First-principles data

amorphous SiO2 with 4.1 OH per nm², reaction [C4H9O3P]H* + MoO2Cl2 → [C4H9O3P]MoO2Cl* + HCl at a full inhibitor layer of butylphosphonic acid (bound by BuPO3H2 + OH* → PC4H10O3* + H2O; 3.4 per nm²), less one molecule per cell,, 1.45 nm² cell / optB88-vdW//r2SCAN+rVV10 (remark: not checked against measurements; a chelated product may be lower; one patch of a glass that a learned potential made; the slab has a lower form) / reaction energy to the adsorbed products, relative to the separated reactants: -0.81 eV / reaction energy including product desorption, relative to the separated reactants: -0.23 eV
vitreous ZrO2, reaction Zr-O + H2 → Zr-H + H-O of one molecule with one Zr-O bond, single reaction site picked for a low TS: breaking bond 2.01 Å, first shell of attacked Zr 7 O, first shell of leaving O 2 Zr, angle at leaving atom 150° / r2SCAN on r2SCAN+rVV10 geometries (remark: the same calculation in r2SCAN+rVV10 missed its lab check on reaction energies; a learned potential made the glass; other bonds change too; the search is unsure in glasses with a metal; the attacked bond doesn't fully break) / reaction energy ΔE referenced to the isolated molecule and the bare glass, negative if favorable: 0.56 eV
CH2CHC* + O* -> CHCHC* + OH* on Ir (211) / rev-vdW-DF2 (remark: not checked against measurements) / reaction energy at infinite separation of the adsorbed species: -0.33 eV
bare Ru(0001), reaction [I]* + Ru(EtCp)2 → EtCp* + [I]Ru(EtCp) (Ru(EtCp)2 = bis(ethylcyclopentadienyl)ruthenium) at a full inhibitor layer of iodoethane (bound by EtI → C2H4* + I* + ½ H2; 2.5 per nm²), 1.57 nm² cell / rev-vdW-DF2//r2SCAN+rVV10 (remark: not checked against measurements) / reaction energy including product desorption, relative to the separated reactants: 3.19 eV
β-Si3N4(0001) with 6.0 OH and 6.0 NH per nm², reaction O-H* + Hf(NMe2)4 → O-Hf(NMe2)3* + HNMe2 (Hf(NMe2)4 = tetrakis(dimethylamido)hafnium) at a full inhibitor layer of (dimethylamino)trimethylsilane (bound by SiMe3(NMe2) + H* → SiC3H9* + C2H7N; 2.0 per nm²), less one molecule per cell,, 1.50 nm² cell / optB88-vdW//r2SCAN+rVV10 (remark: not checked against measurements; the slab has a lower form) / reaction energy to the adsorbed products, relative to the separated reactants: -2.65 eV / reaction energy including product desorption, relative to the separated reactants: -2.16 eV
the reaction (CH3)2NNH2* → CH3N(CH2)NH2* + H* on Rh(111) / rev-vdW-DF2 (remark: not checked against measurements) / reaction energy at infinite separation of the adsorbed species: -0.27 eV
bare Cu(111), reaction Hf(NEtMe)4 → C12H31HfN4* + H* (by C-H scission; Hf(NEtMe)4 = tetrakis(ethylmethylamido)hafnium), 1.48 nm² cell / r2SCAN+rVV10 (remark: not checked against measurements) / reaction energy to the adsorbed products, relative to the separated reactants: -1.64 eV
AlH2* → AlH* + H* on Al/Ir-terminated IrAl(110) / RPBE//rev-vdW-DF2 (remark: this method puts whole depositions too far uphill; a bond is so stretched that an adsorbate may be little more than its pieces) / reaction energy at infinite separation of the adsorbed species: -0.06 eV
RuHCl3(a) + H(a) → RuCl3(a) + H2(a) on RuAl(100) (Al-terminated) / optB88-vdW//rev-vdW-DF2 (remark: this method puts whole depositions too far uphill; a bond is so stretched that an adsorbate may be little more than its pieces) / reaction energy at infinite separation of the adsorbed species: 1.15 eV
amorphous MoO3 with 4.1 OH per nm² (a model of molybdenum's native oxide), reaction Ru(tmm)(CO)3 → Ru(tmm)(CO)2* + CO (Ru(tmm)(CO)3 = tricarbonyl(trimethylenemethane)ruthenium) at a full inhibitor layer of acetic acid (bound by AcOH + OH* → C2H3O2* + H2O; 4.1 per nm²), less one molecule per cell,, 1.46 nm² cell / r2SCAN+rVV10 (remark: not checked against measurements; a structure isn't fully relaxed; one patch of a glass that a learned potential made; the reference layer relaxed to a lower form) / reaction energy to the adsorbed products, relative to the separated reactants: 0.58 eV
reaction NH2* + NH* → NH3* + N* on N/Ti-terminated TiN(100) / rev-vdW-DF2 (remark: not checked against measurements) / reaction energy at infinite separation of the adsorbed species: 0.68 eV
decomposition of adsorbed Al(CH3CH(CH2)CH3)(Me-amd) to adsorbed Al(Me-amd) and adsorbed CH3CH(CH2)CH3 on the Al/Co-terminated (110) surface of CoAl, Me-amd: N,N'-dimethylacetamidinate / optB88-vdW//rev-vdW-DF2 (remark: this method puts whole depositions too far uphill) / reaction energy at infinite separation of the adsorbed species: -0.01 eV
the reaction TiBr4* + AlI2* → AlBrI2* + TiBr3* on Al-terminated γ-TiAl(110) / r2SCAN+rVV10//rev-vdW-DF2 (remark: this method puts whole depositions too far uphill; the energy of spin polarization is rev-vdW-DF2's; the slab's lower magnetic state isn't used) / reaction energy at infinite separation of the adsorbed species: 0.30 eV
scission of IrCl(CO)3* into Ir(CO)3* and Cl* on the (011) face of IrSi terminated by Si (axes b < a < c) / optB88-vdW//rev-vdW-DF2 (remark: this method puts whole depositions too far uphill) / reaction energy at infinite separation of the adsorbed species: -0.70 eV
Si(100)-(2×1), with one Cl on each dimer atom, etch step Cl2(g) → Cl (near the surface, with no covalent bond to it) + Cl (on a further Si), with none of the surface's bonds parted (the first reaction of Cl2 near the Si-Ge back bond of (*Ge)SiCl3; once the site has reacted with 2 Cl2; Ge in place of two of the site's Si neighbours), 1.18 nm² cell / r2SCAN+rVV10 (remark: not checked against measurements; includes the strain of a crowded layer; the product is barely a minimum) / energy of the product relative to the separated reactants: 1.00 eV
bond scission of adsorbed CH2CHCHC that gives CHCHCHC* and H* on nickel (111) / RPBE//rev-vdW-DF2 (remark: not checked against measurements) / reaction energy at infinite separation of the adsorbed species: 0.16 eV
otherwise hydrogen-covered germanium (110) surface, reaction SiH2CH3* → SiH* + CH4(g) (elimination from an adsorbed fragment; the group's CH3 leaves with one of its own H atoms) at two bonded surface atoms (Ge-SiH2CH3 and Ge-H), 1.36 nm² simulation cell / RPBE//r2SCAN+rVV10 (remark: not checked against measurements) / reaction energy with products at infinite separation: 1.27 eV / E_rxn, adsorbed final state, no desorption: 1.34 eV / energy needed to release the adsorbed product into the gas phase: -0.07 eV
a-Ta2O5 with an OH site density of 4.7 sites/nm², reaction AcOH* → AcOH at a full inhibitor layer of acetic acid (bound by AcOH + OH* → C2H3O2* + H2O; 3.9 per nm²), 1.27 nm² periodic slab model / r2SCAN+rVV10 (remark: this method missed its lab check on layers' densities and losses; one patch of a glass that a learned potential made; the slab has a lower form) / energy of reaction to the adsorbed products: 0.32 eV / energy of reaction to the separated products: 0.89 eV / energy cost of desorbing the volatile by-product: 0.57 eV
amorphous Al2O3 with 7.2 OH per nm², reaction O-H* + HfCp2Cl2 → O-Hf(C5H5)2Cl* + HCl (HfCp2Cl2 = dichlorobis(cyclopentadienyl)hafnium), 1.11 nm² cell / ωB97M-V//r2SCAN+rVV10 (remark: not checked against measurements; one patch of a glass that a learned potential made; the slab has a lower form) / reaction energy to the adsorbed products, relative to the separated reactants: -0.94 eV / reaction energy including product desorption, relative to the separated reactants: -0.65 eV / energy cost of desorbing the volatile by-product: 0.29 eV
CH3CHCH2* → CH2CHCH2* + H* on Al/Ni-terminated NiAl(110) / r2SCAN+rVV10//rev-vdW-DF2 (remark: not checked against measurements) / reaction energy at infinite separation of the adsorbed species: 0.07 eV
cyclo[CCHCHCHCHCH]_ads → cyclo[CCCHCHCHCH]_ads + H_ads at the molybdenum (110) surface / optB88-vdW//rev-vdW-DF2 (remark: not checked against measurements) / reaction energy at infinite separation of the adsorbed species: -0.47 eV
bare C54-TiSi2(001), reaction MoO2Cl2 → MoO2Cl* + Cl*, 1.57 nm² cell / optB88-vdW//r2SCAN+rVV10 (remark: not checked against measurements; other bonds change too; the slab has a lower form) / reaction energy to the adsorbed products, relative to the separated reactants: -5.20 eV
bare Co(0001), reaction Ru(tmm)(CO)3 → Ru(tmm)(CO)2* + CO* (Ru(tmm)(CO)3 = tricarbonyl(trimethylenemethane)ruthenium) at a full inhibitor layer of 3-hexyne (bound by hexyne → C6H9* + ½ H2; 3.4 per nm²), 1.47 nm² cell / r2SCAN+rVV10 (remark: not checked against measurements) / reaction energy to the adsorbed products, relative to the separated reactants: -0.26 eV
a-HfO2 with an OH site density of 6.7 sites/nm², reaction O-H* + HfCp(NMe2)3 → O-Hf(C5H5)(NMe2)2* + HNMe2 (HfCp(NMe2)3 = (cyclopentadienyl)tris(dimethylamido)hafnium) at a full inhibitor layer of benzenethiol (bound by PhSH + OH* → C6H5S* + H2O; 4.2 per nm²), less one molecule per cell,, 1.19 nm² periodic slab model / ωB97M-V//r2SCAN+rVV10 (remark: not checked against measurements; a surface atom is drawn up, over an unknown barrier; one patch of a glass that a learned potential made) / reaction energy to the adsorbed products, relative to the separated reactants: -1.16 eV / reaction energy including product desorption, relative to the separated reactants: -0.47 eV